First-principles data

Compound	System	Method	Result
Au_4 cluster on α-Al2O3(0001) hydroxylated with 15.3 bridging OH per nm²	lowest heaped or upright form	r2SCAN+rVV10	smallest Au-Au separation within the cluster 2.50 Å; shortest distance to a surface O atom 2.13 Å; cluster net charge from Bader analysis -0.20 e; Hirshfeld-partitioned net spin moment on the supported cluster 0.0 μB; E_adh (vs. isolated cluster at its as-adsorbed geometry, positive if bound) 2.80 eV
Au_2 on the α-cristobalite SiO2(101) surface, surface F concentration 4.9 nm⁻²	lowest flat-lying form	r2SCAN+rVV10	smallest Au-Au separation within the cluster 2.46 Å; shortest distance to a surface F atom 2.45 Å; cluster net charge from Bader analysis 0.03 e; Hirshfeld-partitioned net spin moment on the supported cluster 0.0 μB; E_adh (vs. isolated cluster at its as-adsorbed geometry, positive if bound) 0.61 eV
2-atom Au cluster on the Ir(111) surface	lowest heaped or upright form	r2SCAN+rVV10	smallest Au-Au separation within the cluster 2.49 Å; shortest distance to a surface Ir atom 2.68 Å; cluster net charge from Bader analysis -0.19 e; Hirshfeld-partitioned net spin moment on the supported cluster 0.0 μB; E_adh (vs. isolated cluster at its as-adsorbed geometry, positive if bound) 3.02 eV
a 3-atom Au cluster on bare TiC(100)	lowest heaped or upright form	r2SCAN+rVV10	smallest Au-Au separation within the cluster 2.61 Å; shortest distance to a surface C atom 2.06 Å; cluster net charge from Bader analysis -0.34 e; Hirshfeld-partitioned net spin moment on the supported cluster 0.0 μB; E_adh (vs. isolated cluster at its as-adsorbed geometry, positive if bound) 5.28 eV
6-atom Au cluster on the Mo(110) surface	lowest flat-lying form	r2SCAN+rVV10	smallest Au-Au separation within the cluster 2.87 Å; shortest distance to a surface Mo atom 2.67 Å; cluster net charge from Bader analysis -2.87 e; Hirshfeld-partitioned net spin moment on the supported cluster 0.0 μB; E_adh (vs. isolated cluster at its as-adsorbed geometry, positive if bound) 15.80 eV
2-atom Au cluster on bare W-terminated WC(0001)	lowest flat-lying form	r2SCAN+rVV10	smallest Au-Au separation within the cluster 2.91 Å; shortest distance to a surface W atom 2.68 Å; cluster net charge from Bader analysis -1.05 e; Hirshfeld-partitioned net spin moment on the supported cluster 0.0 μB; E_adh (vs. isolated cluster at its as-adsorbed geometry, positive if bound) 6.41 eV
monolayer WSe2 with an adsorbed Au_2 cluster	lowest heaped or upright form	r2SCAN+rVV10	smallest Au-Au separation within the cluster 2.48 Å; shortest distance to a surface Se atom 2.40 Å; cluster net charge from Bader analysis -0.20 e; Hirshfeld-partitioned net spin moment on the supported cluster 0.0 μB; E_adh (vs. isolated cluster at its as-adsorbed geometry, positive if bound) 1.41 eV